First-principles data

We ran vdW-DF3-opt1 on orthorhombic CoTi (0 0 1) in Cmcm (thickness t = 7.9 Å) (remark: doubtful: it includes the strain energy of another functional's geometry) and found that its γ_surf is 2.5 J m-2.